Crystal, Symmetry, Method, Root mean square displacement (RMSD) of Ag along the crystallographic a axis at 298 K [Å], rms vibrational amplitude of Ag in the b direction at 298 K [Å], "u_rms,∥c(Ag, 298 K) [Å]", Root mean square displacement (RMSD) of Ba along the crystallographic a axis at 298 K [Å], rms vibrational amplitude of Ba in the b direction at 298 K [Å], "u_rms,∥c(Ba, 298 K) [Å]"
BaAgAuGeSe₄, C2, r2SCAN+rVV10, 0.219, 0.164, 0.158, 0.129, 0.117, 0.146